First-principles data

[LAK on r2SCAN geometries] BAs (F-43m) with 3.12% of the As atoms replaced by S (1.1×10²¹ cm⁻³), periodically doped with neutral impurities, r2SCAN cell parameters from before doping, excluding SOC (remark: the same calculation in HSE06 missed its lab check): computed band-gap change ΔEg for jellium electron doping of the pure host to the same carrier concentration = -0.009 eV, optical mass of the pristine host at the same free-electron density with compensating jellium = 0.377 m0, unscreened plasma energy ħω_p of the undoped host at the same electron density in jellium = 2.04 eV
[TASK on r2SCAN geometries] InAlP2 (P-4m2) with Te on 6.25% of the P sites (1.4×10²¹ cm⁻³), ordered alloy, periodic array of neutral dopants, at the undoped r2SCAN lattice, no spin-orbit coupling (remark: the same calculation in HSE06 missed its lab check; the band edge that is followed isn't the host's outermost in this method): computed band-gap change ΔEg for jellium electron doping of the pure host to the same carrier concentration = -0.070 eV
[LAK on r2SCAN+rVV10 geometries] 2H-MoSe2 (space group P63/mmc) with Ti replacing 4.17% of the Mo atoms (6.7×10²⁰ cm⁻³), bulk layered compound, periodic impurities in the neutral charge state, lattice vectors from r2SCAN+rVV10 before doping, SOC off (remark: the same calculation in HSE06 missed its lab check): computed shift in band-gap energy when the undoped host is given as many holes, balanced by a uniform negative background charge = 0.003 eV
[r2SCAN on r2SCAN+rVV10 geometries] 2H-MoTe2 (P63/mmc) with Br on 1.56% of the Te sites (4.1×10²⁰ cm⁻³), bulk layered crystal, periodic array of neutral dopants, at the undoped r2SCAN+rVV10 lattice, site symmetry 3m, no spin-orbit coupling (remark: the same calculation in HSE06 missed its lab check; another form is close in energy, and other methods may prefer it): computed band-gap change ΔEg for jellium electron doping of the pure host to the same carrier concentration = -0.001 eV
[LAK on r2SCAN geometries] CdTe (F-43m) with I replacing 3.12% of the Te atoms (4.5×10²⁰ cm⁻³), ordered neutral dopants, r2SCAN+rVV10 lattice parameters of the pristine host, spin-orbit coupling neglected (remark: the same calculation in HSE06 missed its lab check): computed band-gap change ΔEg for jellium electron doping of the pure host to the same carrier concentration = -0.004 eV
[TASK on r2SCAN geometries] Sb-substituted cubic SrTiO3 (Pm-3m) ([Sb] = 6.2×10²⁰ cm⁻³, 3.7% of Ti sites), periodically doped with neutral impurities, r2SCAN cell parameters from before doping, excluding SOC (remark: the same calculation in HSE06 missed its lab check; forms that distort the whole host were lower): computed band-gap change ΔEg for jellium electron doping of the pure host to the same carrier concentration = 0.059 eV, optical mass of the pristine host at the same free-electron density with compensating jellium = 0.746 m0, unscreened plasma energy ħω_p of the undoped host at the same electron density in jellium = 1.07 eV
[HSE06 on r2SCAN geometries] AlAs (F-43m) with S replacing 1.56% of the As atoms (3.4×10²⁰ cm⁻³), periodically doped with neutral impurities, r2SCAN cell parameters from before doping, excluding SOC (remark: this method missed its lab check): computed band-gap change ΔEg for jellium electron doping of the pure host to the same carrier concentration = -0.023 eV, optical mass of the pristine host at the same free-electron density with compensating jellium = 0.362 m0, unscreened plasma energy ħω_p of the undoped host at the same electron density in jellium = 1.14 eV
[DFT-r2SCAN] P4̅m2 InAlP2 with Te at 3.4×10²⁰ cm⁻³ on 1.56% of P sites, ordered alloy, neutral dopants in a periodic supercell, undoped r2SCAN lattice parameters, without SOC (remark: the same calculation in HSE06 missed its lab check): computed band-gap change ΔEg for jellium electron doping of the pure host to the same carrier concentration = -0.005 eV